Simulation summary

1. reaction Al(N(CH3)2)(CH3O)* → Al(N(CH3)2)* + CH3O* on Al-terminated D023-ZrAl3(110): rev-vdW-DF2 (remark: this method puts whole depositions too far uphill) reaction energy E_rxn, non-interacting separate adsorbates 0.13 eV
2. splitting of surface-bound SiH₂I₂ into surface-bound SiHI₂ and H on the Co/Si-terminated (100) face of CoSi already carrying 3.4 CH₂CHCH₂ adsorbates per square nanometer, slab area 1.17 × 10⁻¹⁴ cm² per cell: RPBE//rev-vdW-DF2 (remark: not checked against measurements; the layer rearranges into a higher form than its reference, and a lower one may exist; it may split as it lands) reaction energy E_rxn, non-interacting separate adsorbates -0.30 eV
3. CHCCHCHC* dissociating to CCHCHCC* + H* on Al/Cu-terminated η2-CuAl(001) (b < c < a): optB88-vdW//rev-vdW-DF2 (remark: not checked against measurements) reaction energy E_rxn, non-interacting separate adsorbates 0.33 eV
4. reaction of adsorbed HI with adsorbed F to give adsorbed HF and adsorbed I on Mo(110) pre-covered with 10.7 F atoms per nm², slab area 1.12 × 10⁻¹⁴ cm² per cell: rev-vdW-DF2 (remark: not checked against measurements; an adsorbed state may be short-lived; the layer rearranges into a higher form than its reference, and a lower one may exist; the layer has a lower arrangement that the search missed) reaction energy E_rxn, non-interacting separate adsorbates -1.04 eV
5. hydrogenated amorphous silicon carbonitride (SiCN:H) with 21% H (modelled as Si46N32C26H28), reaction Si-N + HCl → Si-Cl + H-N of one molecule with one Si-N bond, at one 1.71 Å bond picked for a low transition state and as typical, with the attacked Si bonded to 1 H and 3 N, and the leaving N to 1 H and 2 Si at angles of 92° and 131° to the bond: PBE0-D3(BJ) on r²SCAN+rVV10 geometries (remark: the same calculation in r2SCAN+rVV10 missed its lab check on reaction energies; the glass is a bond-switching model; this glass's gap and easiest reactions may be those of defects; the attacked bond doesn't fully break) energy of reaction from the separated gas molecule and glass, negative when energetically favored -1.29 eV
6. Ge(100)-(2×1), with one OH and one H on each dimer, and every OH on the same side of the row, etch step (*Ge)2(*GeH)Ge(OH) + HBr(g) → (*Ge)(*GeH)GeBr(OH) + *GeH (HBr breaking the Ge-Ge back bond), at the Ge that starts bonded to O at 1.80, Ge at 2.44, Ge at 2.45 and Ge at 2.52 Å, whose 2.44 Å bond breaks, 1.28 nm² cell: rev-vdW-DF2//r²SCAN+rVV10 (remark: not checked against measurements) product energy minus the sum of the isolated reactant energies -0.40 eV
7. Ni₂Al₃(101̄1) surface reaction AlH(N(CH₃)₂) → AlH + N(CH₃)₂ (Al termination, all species adsorbed): optB88-vdW//rev-vdW-DF2 (remark: this method puts whole depositions too far uphill) reaction energy E_rxn, non-interacting separate adsorbates -0.21 eV
8. the reaction cyclo[C(CHCH2)CH(O)CHCHCH]* + O* → cyclo[C(CHCH)CH(O)CHCHCH]* + OH* on Rh(100): RPBE//rev-vdW-DF2 (remark: not checked against measurements) reaction energy E_rxn, non-interacting separate adsorbates 0.05 eV
9. OH-covered a-SiO₂ with 4.1 OH sites per nm², reaction O-H* + O-P(NMe2)2* → (O)2P(NMe2)* + HNMe2 (later ligand exchange; following O-H* + P(NMe2)3 → O-P(NMe2)2* + HNMe2; the grafted P is bonded to one O of the surface), simulation box cross-sectional area: 1.45 nm2: HSE06-D3(BJ)//r²SCAN+rVV10 with a ωB97M-V cluster correction (remark: not checked against measurements; one patch of a glass that a learned potential made) ΔE_rxn (to separated products) 0.42 eV, reaction energy to the bound products, pre-desorption -0.45 eV, energy cost of releasing the product molecule from the surface into the gas phase 0.88 eV
10. Ir(CH₂CH)* → Ir* + CH₂CH* on the Ir(100) surface: r²SCAN+rVV10//rev-vdW-DF2 (remark: this method puts whole depositions too far uphill) reaction energy E_rxn, non-interacting separate adsorbates -0.22 eV
11. phosphosilicate glass with one P to eight Si (modelled as Si32P4O74), reaction Si-O + H2S → Si-SH + H-O of one molecule with one Si-O bond, at one 1.62 Å bond picked as typical, with the attacked Si bonded to 4 O, and the leaving O to 2 Si at an angle of 148° to the bond: r²SCAN on r²SCAN+rVV10 geometries (remark: the same calculation in r2SCAN+rVV10 missed its lab check on reaction energies; the glass is a bond-switching model) energy of reaction from the separated gas molecule and glass, negative when energetically favored 1.72 eV
12. reaction of adsorbed MoF₂ with adsorbed H to form adsorbed MoF and adsorbed HF on the Si-terminated (110) facet of Mo₅Si₃: optB88-vdW//rev-vdW-DF2 (remark: this method puts whole depositions too far uphill) reaction energy E_rxn, non-interacting separate adsorbates 1.08 eV
13. Cl-terminated Si(100)-(2×1), one Cl per dimer atom, etch step (*Si)SiCl3 + *Si-Cl → *Si-*Si + SiCl4(g), where the two that stay were already bonded before the step (SiCl4 leaving, with a neighbour's Cl; once the site has reacted with 2 Cl2; Ge in place of one of the site's Si neighbours), periodic surface cell, 1.18 nm² in area: rev-vdW-DF2//r²SCAN+rVV10 (remark: not checked against measurements; includes the strain of a crowded layer; other bonds change too) E_rxn to the adsorbed product state -1.21 eV
14. elementary step MoNBr₂* + H* → MoNBr* + HBr* on β-Mo₂N(001) with mixed Mo/N termination: RPBE//rev-vdW-DF2 (remark: this method puts whole depositions too far uphill) reaction energy E_rxn, non-interacting separate adsorbates 1.62 eV
15. bare β-Si3N4(0001), reaction WF5* → WF4* + F* (further dissociation; following WF6 → WF5* + F*; the grafted W is bonded to three N of the surface), 1.50 nm² cell: RPBE//r²SCAN+rVV10 (remark: not checked against measurements; the starting surface has a lower form) net energy change on reaction, ΔE -1.88 eV, ΔE_r (product at best site found) -2.06 eV
16. the reaction CH3N(C)CHCHO* → CH3N(C)CHCO* + H* on Co(0001): RPBE//rev-vdW-DF2 (remark: not checked against measurements) reaction energy E_rxn, non-interacting separate adsorbates -0.05 eV
17. CH₂CCH₂* → CH₂CCH* + H* on the Mo/Si-terminated (110) surface of tetragonal MoSi₂: r²SCAN+rVV10//rev-vdW-DF2 (remark: not checked against measurements) reaction energy E_rxn, non-interacting separate adsorbates 0.20 eV
18. reaction AlCpCl2* → AlCl2* + (Cp)* on Al/Cu-terminated θ-CuAl2(101): rev-vdW-DF2 (remark: this method puts whole depositions too far uphill) reaction energy E_rxn, non-interacting separate adsorbates 0.21 eV
19. Al(CH₃)₂Cl(ads) → Al(CH₃)₂(ads) + Cl(ads) on Al-terminated NiAl(100): r²SCAN+rVV10//rev-vdW-DF2 (remark: this method puts whole depositions too far uphill) reaction energy E_rxn, non-interacting separate adsorbates -0.22 eV
20. the reaction H2* → 2 H* on Al-terminated Al3Ti(110) precovered with 17.1 Al per nm², 1.4 nm² cell: r²SCAN+rVV10//rev-vdW-DF2 (remark: not checked against measurements) reaction energy E_rxn, non-interacting separate adsorbates -0.02 eV
21. the reaction CH2OH* → CHOH* + H* on Hf/N-terminated HfN(100): rev-vdW-DF2 (remark: not checked against measurements) reaction energy E_rxn, non-interacting separate adsorbates 1.10 eV
22. otherwise uncovered (112̄0) surface of InN, reaction CH3* → CH2* + H* (decomposition of an adsorbed fragment; the group's H moves to a surface N atom that is three or more bonds from its site, and its C atom bonds to a surface In atom that is two bonds from its site) at two bonded surface atoms (In-CH3 and N-H), slab model with a 1.40 nm² lateral cell: r²SCAN+rVV10 (remark: not checked against measurements) net energy change on reaction, ΔE 0.77 eV, ΔE_r (product at best site found) -0.47 eV
23. otherwise uncovered (110) surface of GaAs, reaction SH* → S* + H* (decomposition of an adsorbed fragment; the group's H moves to a surface As atom that is bonded to its site) at two bonded surface atoms (Ga-SH and As-H), slab model with a 1.35 nm² lateral cell: HSE06-D3(BJ)//r²SCAN+rVV10 (remark: not checked against measurements) net energy change on reaction, ΔE 1.30 eV, ΔE_r (product at best site found) 0.82 eV
24. hydroxylated α-Al₂O₃(0001) with 15.3 bridging OH/nm², reaction O-H* + Ga2Cl6 → O-Ga2Cl5* + HCl (first ligand exchange), slab model with a 1.37 nm² lateral cell: RPBE//r²SCAN+rVV10 (remark: not checked against measurements; other bonds change too) ΔE_rxn from the separated reactants to the separated products 0.26 eV, reaction energy to the adsorbed product state, referenced to the separated reactants, before desorption 0.07 eV, E_des (product) 0.19 eV